S diffusion along the coincidence interface of Ru(0001) with Si-terminated 3C-SiC(111), matched at 4:3 surface cells, rotated by 30°, SiC strained by 1.4% and 1.4%
functional: RPBE
remark: the same calculation in r2SCAN missed its lab check; an idealized interface
activation energy including any defect formation (along [2-1-10]): 1.96 eV
activation energy including any defect formation (along [01-10]): 1.96 eV
activation energy in the easiest direction minus the bulk's: -0.80 eV
activation energy in the easiest direction minus the bulk's, plus the segregation energy: -2.06 eV

Sn diffusion along the coincidence interface of Mo(001) with TiN(001), matched at 8:9 surface cells, rotated by 45°, TiN strained by -0.7% and -0.7%
functional: RPBE
remark: the same calculation in r2SCAN missed its lab check; an idealized interface
activation energy including any defect formation (along [010]): 2.74 eV
activation energy including any defect formation (along [-100]): 2.74 eV
activation energy in the easiest direction minus the bulk's: -0.98 eV
activation energy in the easiest direction minus the bulk's, plus the segregation energy: -2.19 eV

thorium diffusion along the Σ5 (310)[001] symmetric tilt grain boundary in fcc iridium
functional: PBEsol
remark: the same calculation in r2SCAN missed its lab check
activation energy including any defect formation (along [001]): 4.27 eV
activation energy including any defect formation (along [1-30]): 4.16 eV
activation energy in the easiest direction minus the bulk's: 0.78 eV
activation energy in the easiest direction minus the bulk's, plus the segregation energy: -3.12 eV

Mo diffusion along the coincidence interface of Rh(111) with Si-terminated 3C-SiC(111), matched at 4:3 surface cells, rotated by 30°, SiC strained by 0.7% and 0.7%
functional: PBEsol
remark: the same calculation in r2SCAN missed its lab check; an idealized interface
activation energy including any defect formation (along [-101]): 3.78 eV
activation energy including any defect formation (along [1-21]): 3.78 eV
activation energy in the easiest direction minus the bulk's: -0.45 eV
activation energy in the easiest direction minus the bulk's, plus the segregation energy: -0.53 eV

Zr diffusion along the coincidence interface of Cu(111) with C-terminated 3C-SiC(-1-1-1), matched at 13:9 surface cells, rotated by 13.9°, SiC strained by -1.4% and -1.4%
functional: PBEsol
remark: the same calculation in r2SCAN missed its lab check; an idealized interface
activation energy including any defect formation (along [-101]): 1.80 eV
activation energy including any defect formation (along [1-21]): 1.80 eV
activation energy in the easiest direction minus the bulk's: 0.13 eV
activation energy in the easiest direction minus the bulk's, plus the segregation energy: -1.91 eV

H diffusion along the (21-31) twin boundary in hcp Ru
functional: RPBE
remark: the same calculation in r2SCAN missed its lab check
activation energy including any defect formation (along [-12-1-3]): 0.16 eV
activation energy including any defect formation (in the plane, perpendicular to [-12-1-3]): 0.63 eV
activation energy in the easiest direction minus the bulk's: -0.34 eV
activation energy in the easiest direction minus the bulk's, plus the segregation energy: -0.71 eV

Ca diffusion in bulk Rh
functional: PBEsol
remark: the same calculation in r2SCAN missed its lab check
activation energy including any defect formation: 3.51 eV

magnesium diffusion along the Σ11 (113)[11̄0] symmetric tilt grain boundary in face-centered cubic aluminum
functional: RPBE
remark: the same calculation in r2SCAN missed its lab check
activation energy including any defect formation (along [1-10]): 0.92 eV
activation energy including any defect formation (along [33-2]): 1.27 eV
activation energy in the easiest direction minus the bulk's: -0.27 eV
activation energy in the easiest direction minus the bulk's, plus the segregation energy: -0.39 eV

N diffusion along the coincidence interface of Ru(0001) with O-terminated α-quartz SiO2(0001), matched at 13:4 surface cells, rotated by 13.9°, SiO2 strained by -0.9% and -0.9%
functional: r²SCAN
remark: this method missed its lab check; an idealized interface; some host atoms leave their sites in the lowest form
activation energy including any defect formation (along [2-1-10]): 2.09 eV
activation energy including any defect formation (along [01-10]): 2.09 eV
activation energy in the easiest direction minus the bulk's: 1.08 eV
activation energy in the easiest direction minus the bulk's, plus the segregation energy: -0.85 eV

Ti diffusion along the Σ11 (332)[1-10] symmetric tilt grain boundary in bcc Mo
functional: r²SCAN
remark: this method missed its lab check
activation energy including any defect formation (along [1-10]): 3.21 eV
activation energy including any defect formation (along [11-3]): 2.82 eV
activation energy in the easiest direction minus the bulk's: -1.74 eV
activation energy in the easiest direction minus the bulk's, plus the segregation energy: -1.64 eV

intragranular diffusion of In in bulk Cu
functional: PBEsol
remark: the same calculation in r2SCAN missed its lab check
activation energy including any defect formation: 1.79 eV

As diffusion along the coincidence interface of Rh(111) with Al-terminated α-Al₂O₃(0001), matched at 3:1 surface cells, rotated by 30°, Al2O3 strained by -2.2% and -2.2%
functional: RPBE
remark: the same calculation in r2SCAN missed its lab check; an idealized interface; the cell's two interfaces act on each other across the thin layer
activation energy including any defect formation (along [-101]): 1.27 eV
activation energy including any defect formation (along [1-21]): 1.27 eV
activation energy in the easiest direction minus the bulk's: -1.28 eV
activation energy in the easiest direction minus the bulk's, plus the segregation energy: -1.87 eV